DFT results

DFT-HSE06 predicts that La3NPBi(001) (space group P21/m) (9.3 Å film) has an EA of 2.62 eV.
DFT-HSE06 predicts that the (100) surface of SrInP (space group P4/nmm) (10.7 Å film) (remark: doubtful) has a WF of 3.62 eV.
DFT-r2SCAN gives a Si-for-Ga substitution (site 1 of 3) in Sr2Cu3Ga4Ge (space group P-4m2) (6.25% Si) a lattice parameter a of 4.226 Å, a cell length c of 10.64 Å, an average distance from the dopant site to its 4 nearest neighbors of 2.429 Å and a relative variation of the volume per atom of -0.565 %.
DFT (LDA) gives RhPdCuIn (space group F-43m) a N(E) within ~0.4 eV of EF of 0.334 states/eV per atom.